Computed values

With DFT (PBEsol), we obtain for a (010) slab of α-SnS (Pnma, orthorhombic) (film 4.0 angstroms in thickness) a calculated band gap of 1.2 eV. As measured, bulk SnS (Pnma) has a band gap of 1.08 eV (300 K, optical absorption).